First-principles data

| formula | symmetry | system | method | computed band gap [eV] |
|---|---|---|---|---|
| Rb4NiO4(010) surface | C2/m | 6.3 Å thick film | r2SCAN+rVV10 | 0.62 |